Simulation summary

With hybrid DFT (HSE06), we obtain for the fluorine–silicon complex (FO–SiHf) in monoclinic HfO₂ (charge 0, spin 1/2, on the O site with 3 Hf at a mean 2.08 Å, about C1 symmetry, nucleus: O with 1 Si at 1.72 Å and 3 Hf at 2.19 to 2.37 Å, 1.72 Å from the atom with the most spin) a net p spin on the atom (in its PAW sphere) of 0.027 electrons.